Simulation summary

When orthorhombic CaVO3 (Pnma) is calculated with r2SCAN+U, the 3d orbital population per V atom (occupied states) is 3.0, the centroid of the occupied V 3d PDOS (E_VBM = 0) is -3.74 eV, the 2p orbital population per O atom (occupied states) is 5.1 and the centroid of the occupied O 2p PDOS (E_VBM = 0) is -3.67 eV.
We ran r2SCAN+U on Ra2NbVO6 (I4/mmm, No. 139) and found that its 4d orbital population per Nb atom (occupied states) is 2.7, its centroid of the occupied Nb 4d PDOS (E_VBM = 0) is -4.45 eV, its 3d orbital population per V atom (occupied states) is 3.1, its centroid of the occupied V 3d PDOS (E_VBM = 0) is -2.06 eV, its 2p orbital population per O atom (occupied states) is 5.1 and its centroid of the occupied O 2p PDOS (E_VBM = 0) is -3.13 eV.
We ran DFT-r2SCAN on Ba2Au3In5 (Ibam, No. 72) and found that its 5p orbital population per In atom (occupied states) is 2.4 and its occupied In 5p band centre relative to EF is -2.65 eV.
We ran r2SCAN+U on PuOBr (P4/nmm) and found that its 4p orbital population per Br atom (occupied states) is 5.3 and its centroid of the occupied Br 4p PDOS (E_VBM = 0) is -3.49 eV.
When C14H18Br2I2N2 (P-1, No. 2) is calculated with r2SCAN+rVV10, the 2p orbital population per C atom (occupied states) is 2.8, the centroid of the occupied C 2p PDOS (E_VBM = 0) is -4.81 eV, the 1s orbital population per H atom (occupied states) is 0.7, the centroid of the occupied H 1s PDOS (E_VBM = 0) is -5.09 eV, the 2p orbital population per N atom (occupied states) is 3.5 and the centroid of the occupied N 2p PDOS (E_VBM = 0) is -5.04 eV.
We ran DFT-r2SCAN on SrCo2Ga (R-3m, No. 166) and found that its 3d orbital population per Co atom (occupied states) is 7.9, its occupied Co 3d band centre relative to EF is -2.33 eV, its 4s orbital population per Ga atom (occupied states) is 1.4, its occupied Ga 4s band centre relative to EF is -7.02 eV, its 4p orbital population per Ga atom (occupied states) is 3.0 and its occupied Ga 4p band centre relative to EF is -2.73 eV.
We ran DFT-r2SCAN on SrCaAuGa (Amm2, No. 38) and found that its 5d orbital population per Au atom (occupied states) is 9.8, its occupied Au 5d band centre relative to EF is -4.88 eV, its 4s orbital population per Ga atom (occupied states) is 1.7, its occupied Ga 4s band centre relative to EF is -6.03 eV, its 4p orbital population per Ga atom (occupied states) is 3.0 and its occupied Ga 4p band centre relative to EF is -1.73 eV.
When Rh2VGe (Pmmn, No. 59) is calculated with DFT-r2SCAN, the 4p orbital population per Ge atom (occupied states) is 2.9 and the occupied Ge 4p band centre relative to EF is -4.60 eV.